Computed values

GaAs3O6 (space group P31c), N on O's site | r2SCAN+rVV10, against HSE06's band edges (remark: relaxed again to an a axis 7% shorter than its try's) | acceptor ionisation energy (E_A − E_V) 1.92 eV | deepest defect transition level, from the nearer of the VBM and CBM 1.92 eV | acceptor PL peak energy 1.88 eV | classical carrier capture barrier ΔE_b 1.20 eV
orthorhombic CaO2Rb2 (space group Pbcn) | DFT (r2SCAN) | shear modulus 14 GPa | Young modulus 38 GPa
orthorhombic NbO4Rh(101) surface (space group Pbcn) | DFT (r2SCAN) | surface energy σ 1.4 J/m²
MnIn4As5 (space group I-4), (120) surface, slab: large | RPBE | adsorption energy of atomic hydrogen at the GGA-RPBE level 0.51 eV | energy of adsorption of CO (GGA-RPBE) -0.44 eV | RPBE ΔΔE_ads (H − CO) 0.95 eV
rhombohedral AcC2Pa (space group R-3m) | r2SCAN+rVV10 | shear modulus 48 GPa | Young modulus 127 GPa
orthorhombic AsCl13PSb (space group Cmc2_1) | r2SCAN+rVV10 | magnetic moment 0.0 μ_B/atom
rhombohedral HgOS (space group R-3m) | r2SCAN+rVV10 | ΔE_f -0.7 eV per atom
NiRhAs (space group P4/nmm), (112) surface, no spin | r2SCAN+rVV10 | vacuum work function 4.8 eV
orthorhombic Al2FeOsTa2 (space group Cmcm) | DFT (r2SCAN) | mean formation energy of a set of vacancies 2.54 eV
monoclinic GaNi4Si7 (space group Cm) | DFT (r2SCAN) | calculated density 5.42 g/cm³ | E_compound − E_competing phases 73 meV atom⁻¹ | cohesive energy of the solid 4.82 eV per atom | density of states at the Fermi energy 0.20 per eV per atom
orthorhombic AgClKRbSe (space group Cmc2_1), Cl vacancy defect | the study of a defect in DD-RSH-CAM (with r2SCAN+rVV10's lattice and size correction) | E_C − E_D (DD-RSH-CAM) 0.30 eV | depth of the deepest anion vacancy level from the nearest band edge (DD-RSH-CAM) 0.30 eV
hexagonal MoSe6TaTlW (space group P-6) | r2SCAN+rVV10 | ΔE_f -0.7 eV per atom